First-principles data

r2SCAN molecular dynamics predicts that the recoil ejection of Al from the surface of clean Al(111) surface after addition of 7.3 O/nm² (kick along the outward normal to Al, 8 Al-Al and 2 Al-O bonds to the surface, 0.70 Å below the highest atom, 0.83 nm² cell at 0 K, one trajectory at 7.078 eV recoil) has a perpendicular kinetic energy E⊥ of Al at 64.46 fs of 1.67 eV, a perpendicular kinetic energy E⊥ of Al at 81.3 fs of 0.98 eV, a perpendicular kinetic energy E⊥ of Al at 102.3 fs of 0.64 eV and a perpendicular kinetic energy E⊥ of Al at 126.3 fs of 0.47 eV.